When triclinic AuI$_{3}$ in P$\bar{1}$ is calculated with r2SCAN with spin–orbit coupling, the VB spin splitting is 0.00 meV, the k-linear spin-splitting coefficient of the valence band is 0.00 eV Å, the spin splitting of the conduction band is 0.00 meV and the conduction-band spin-splitting constant α is 0.00 eV Å.
We ran r2SCAN with spin–orbit coupling on trigonal BaO$_{8}$P$_{2}$Zr in P$\bar{3}$m1 and found that its VB spin splitting is 0.00 meV, its k-linear spin-splitting coefficient of the valence band is 0.00 eV Å, its spin splitting of the conduction band is 0.00 meV and its conduction-band spin-splitting constant α is 0.00 eV Å.
When IrBiP in P21/c is calculated with r2SCAN with spin–orbit coupling, the VB spin splitting is 0.00 meV, the k-linear spin-splitting coefficient of the valence band is 0.00 eV Å, the spin splitting of the conduction band is 0.00 meV and the conduction-band spin-splitting constant α is 0.00 eV Å.
We ran r2SCAN with spin–orbit coupling on trigonal CdCl$_{6}$RhTl in P312 and found that its VB spin splitting is 130 meV and its spin splitting of the conduction band is 67 meV.
When triclinic F$_{12}$Sb$_{2}$Zn in P$\bar{1}$ is calculated with r2SCAN with spin–orbit coupling, the VB spin splitting is 0.00 meV, the k-linear spin-splitting coefficient of the valence band is 0.00 eV Å, the spin splitting of the conduction band is 0.00 meV and the conduction-band spin-splitting constant α is 0.00 eV Å.
We ran r2SCAN with spin–orbit coupling on tetragonal Ca$_{2}$CuO$_{3}$ScSe in P4/nmm and found that its VB spin splitting is 0.00 meV, its k-linear spin-splitting coefficient of the valence band is 0.00 eV Å, its spin splitting of the conduction band is 0.00 meV and its conduction-band spin-splitting constant α is 0.00 eV Å.
When monoclinic Ce$_{2}$LiO$_{6}$Rb$_{3}$ in C2/m is calculated with r2SCAN with spin–orbit coupling, the VB spin splitting is 0.00 meV, the k-linear spin-splitting coefficient of the valence band is 0.00 eV Å, the spin splitting of the conduction band is 0.00 meV and the conduction-band spin-splitting constant α is 0.00 eV Å.
We ran r2SCAN with spin–orbit coupling on orthorhombic LiO$_{3}$Ta in Pnma and found that its VB spin splitting is 0.00 meV, its k-linear spin-splitting coefficient of the valence band is 0.00 eV Å, its spin splitting of the conduction band is 0.00 meV and its conduction-band spin-splitting constant α is 0.00 eV Å.
When monoclinic AsF$_{4}$Tl in C2 is calculated with r2SCAN with spin–orbit coupling, the VB spin splitting is 1 meV, the spin splitting of the conduction band is 13 meV and the conduction-band spin-splitting constant α is 0.20 eV Å.
We ran r2SCAN with spin–orbit coupling on hexagonal BMg$_{2}$N$_{3}$Zn in P6$_{3}$/mmc and found that its VB spin splitting is 0.00 meV, its k-linear spin-splitting coefficient of the valence band is 0.00 eV Å, its spin splitting of the conduction band is 0.00 meV and its conduction-band spin-splitting constant α is 0.00 eV Å.
When orthorhombic Br$_{3}$CdClK$_{2}$ in Immm is calculated with r2SCAN with spin–orbit coupling, the VB spin splitting is 0.00 meV, the k-linear spin-splitting coefficient of the valence band is 0.00 eV Å, the spin splitting of the conduction band is 0.00 meV and the conduction-band spin-splitting constant α is 0.00 eV Å.
When orthorhombic FO$_{2}$V in P2$_{1}$2$_{1}$2$_{1}$ is calculated with r2SCAN with spin–orbit coupling, the VB spin splitting is 1 meV and the spin splitting of the conduction band is 10 meV.
We ran r2SCAN with spin–orbit coupling on monoclinic C$_{15}$H$_{11}$AsOS$_{2}$ in Cc and found that its VB spin splitting is 0.00 meV and its spin splitting of the conduction band is 0.00 meV.
When rhombohedral F$_{12}$In$_{3}$KTl$_{2}$ in R$\bar{3}$m is calculated with r2SCAN with spin–orbit coupling, the VB spin splitting is 0.00 meV, the k-linear spin-splitting coefficient of the valence band is 0.00 eV Å, the spin splitting of the conduction band is 0.00 meV and the conduction-band spin-splitting constant α is 0.00 eV Å.
When monoclinic CaSeO$_{4}$·2H$_{2}$O in C2/c is calculated with r2SCAN with spin–orbit coupling, the VB spin splitting is 0.00 meV, the k-linear spin-splitting coefficient of the valence band is 0.00 eV Å, the spin splitting of the conduction band is 0.00 meV and the conduction-band spin-splitting constant α is 0.00 eV Å.
We ran r2SCAN with spin–orbit coupling on monoclinic C$_{17}$H$_{16}$BrNO in P2$_{1}$ and found that its VB spin splitting is 0.00 meV and its spin splitting of the conduction band is 0.00 meV.